formula	case	functional	remark	Arrhenius activation energy of the reaction from the adsorbed state (250 °C) [eV]	log10 of the reverse rate constant in s⁻¹ (250 °C)	log10 of the reaction probability per collision (250 °C)
methylated a-SiO2 (SiOCH model) with 2.8 Si-CH3 and 1.4 OH per nm²	reaction Mo(PhEt)2 → Mo(PhEt)* + PhEt (Mo(PhEt)2 = bis(ethylbenzene)molybdenum), 1.45 nm² cell, gas at 10 Pa	transition-state theory on rev-vdW-DF2//r²SCAN+rVV10	this method missed its lab check on sticking probabilities; a higher saddle may lie on the way; a lower path may exist; an approximate top, which may be no true saddle; one patch of a glass that a learned potential made; the saddle covers only part of the step; the saddle may be that of another motion; the slab may have a lower form	2.42	12.1	-21.9